DFT results

crystal & symmetry & theory & remark & result \\
\hline
ordered Sr₀.₅Ca₀.₅O₂ & C2, no. 5 & MVS & - & harmonic average of the effective mass of holes over crystal directions 1.571 m_e \\
Zr2S3Se & C2/m & AK13 & - & harmonic average of the effective mass of holes over crystal directions 0.470 m_e \\
InGa₃BP₅ & R3m, no. 160 & LDA & doubtful: the gap is so narrow that the bands may be inverted & harmonic average of the effective mass of holes over crystal directions 0.244 m_e \\
CsRb₃Pb₄Br₁₂ & Pm, no. 6 & GGA-PBEsol & - & harmonic average of the effective mass of holes over crystal directions 1.381 m_e; Voigt–Reuss–Hill shear modulus 7.20 GPa; modulus of elasticity (Hill average) 18.75 GPa; maximum zone-centre vibrational frequency of the computational cell 148.3 cm^-1; formation energy referenced to the Pnma phases of CsPbBr₃ and RbPbBr₃ 0.046 meV per atom; ν_VRH 0.302 \\
MgIn₂SnAs₄ & I4̄2m, no. 121 & r²SCAN & - & harmonic average of the effective mass of holes over crystal directions 0.121 m_e \\
YLuVAsO8 & I-4m2 & GGA-PBEsol & doubtful & harmonic average of the effective mass of holes over crystal directions 4.123 m_e \\
SbPO4 & Cmcm & HSE & doubtful & harmonic average of the effective mass of holes over crystal directions 0.649 m_e \\
Sr₂CdO₃ & I4/mmm, no. 139 & PBEsol+U & doubtful & harmonic average of the effective mass of holes over crystal directions 1.283 m_e \\
InSnCrF₆ & P3, no. 143 & LDA & doubtful & harmonic average of the effective mass of holes over crystal directions 6.884 m_e \\
YInSiGeO7 & P1 & LDA & doubtful & harmonic average of the effective mass of holes over crystal directions 2.038 m_e \\
NiO₂F₂ & P1̄, no. 2 & LDA+U & - & harmonic average of the effective mass of holes over crystal directions 3.517 m_e \\
Fr₂Se₃ & Cmc2₁, no. 36 & rMS-RPBEl & - & harmonic average of the effective mass of holes over crystal directions 4.435 m_e \\